DFT results

TiSiC2 in P3m1, Ta substituting for Ti (site 3 of 4), 1 in 12 | DFT-PBE (remark: doubtful: it includes the strain energy of another functional's geometry) | substitution energy E_sub 0.8 eV
CuAu-ordered GaAlN2 in P-4m2, O substituting for N, 1 in 16 | DFT-PBE | substitution energy E_sub -0.7 eV
zinc titanium oxide Zn2TiO4 in P4322, point defect Zr_Ti, on 1 of 4 sublattice sites | DFT (LDA) (remark: doubtful: it includes the strain energy of another functional's geometry) | substitution energy E_sub -0.5 eV
SnSi2Ge3 in Cm, point defect Sb_Ge (next to 2 Si and 2 Sn), +2.4% biaxial strain in the (001) plane, 1/15 doping | DFT-PBE (remark: doubtful) | substitution energy E_sub 0.5 eV
Pb4SnSe5 in R-3m, Sb substituting for Se (site 2 of 3), 1 in 20 | SevenNet-0 (machine-learned potential) | substitution energy E_sub 1.3 eV
ordered In0.5Al0.5N in P3m1, point defect Fe_Al, biaxially strained by +1.6% in the ordered crystal's own (0001) plane, 1 out of 9 | PW91 (remark: doubtful: it includes the strain energy of another functional's geometry) | substitution energy E_sub 3.2 eV
ordered Cd0.75Zn0.25Se0.75Te0.25 in P3m1, point defect Bi_Te, on 1 of 4 sublattice sites | DFT-PBEsol | substitution energy E_sub 1.8 eV
ordered Sn0.25Ge0.625Si0.125 in P3m1, point defect In_Sn (next to 3 Ge and 1 Si), on 1 of 8 sublattice sites | PET-OMat-S (machine-learned potential) | substitution energy E_sub 0.4 eV
SnGe6Pb in P3m1, point defect Ga_Ge (site 4 of 6), on 1 of 24 sublattice sites | PW91 (remark: doubtful: it includes the strain energy of another functional's geometry) | substitution energy E_sub -0.3 eV
TaWS4 in P-6m2, Fe substituting for W, 1 in 4 | PBE+D3(BJ) | substitution energy E_sub 2.6 eV
silver lead tin selenide Ag2PbSnSe4 in I-4, point defect Bi_Sn, on 1 of 4 sublattice sites | PET-OMat-S (machine-learned potential) | substitution energy E_sub 0.7 eV
potassium iodide KI in Pm-3m, point defect Br_I, on 1 of 16 sublattice sites | revPBE+D3(BJ) | substitution energy E_sub -0.3 eV
B2AsSb in R3m, point defect Si_Sb, on 1 of 7 sublattice sites | DFT-PBE | substitution energy E_sub -0.6 eV
NiSi3P4 in I-42m, As substituting for Si (site 2 of 2), 1 in 12 | PET-OMat-S (machine-learned potential) | substitution energy E_sub 1.3 eV
tantalum tungsten selenide TaWSe4 in P-6m2, point defect Sb_Se (next to 3 W), on 1 of 16 sublattice sites | PBE+D3(BJ) | substitution energy E_sub 2.0 eV
ordered In0.6Al0.4P in Cm, point defect Ge_P (site 4 of 5), on 1 of 15 sublattice sites | PET-MAD-S 1.6 (machine-learned potential) | substitution energy E_sub 1.9 eV
defect chalcopyrite ZnGa2S4 in I-4, Al substituting for Zn, 1 in 5 | PBEsol+D3 (remark: doubtful: it includes the strain energy of another functional's geometry) | substitution energy E_sub 1.0 eV
indium aluminum nitride In2AlN3 in P3m1, point defect Pb_Al (site 2 of 2), on 1 of 6 sublattice sites | DFT-PBE (remark: doubtful: it includes the strain energy of another functional's geometry) | substitution energy E_sub 3.8 eV
GeSi3O8 in Immm, Ag substituting for Si (site 1 of 2), 1 in 9 | DFT-r2SCAN (remark: doubtful: it includes the strain energy of another functional's geometry) | substitution energy E_sub 10.9 eV
FeB-type LaSi, point defect As_Si, on 1 of 16 sublattice sites | PET-MAD-S 1.6 (machine-learned potential) | substitution energy E_sub -0.9 eV
montroydite (HgO) in Pnma, Cl substituting for O, 1 in 16 | rVV10 (remark: doubtful: it includes the strain energy of another functional's geometry) | substitution energy E_sub 0.7 eV
pilsenite (Bi4Te3) in R-3m, point defect P_Te (3-fold site), on 1 of 12 sublattice sites | r²SCAN+rVV10 | substitution energy E_sub 0.9 eV
vacancy-ordered double perovskite Cs2PtBr6 in Fm-3m, V substituting for Pt, 1 in 4 | SevenNet-0 (machine-learned potential) | substitution energy E_sub -2.2 eV
zirconium titanium vanadium carbide ZrTi2VC4 in Pmmm, point defect Nb_V, on 1 of 4 sublattice sites | DFT-PBE | substitution energy E_sub -0.5 eV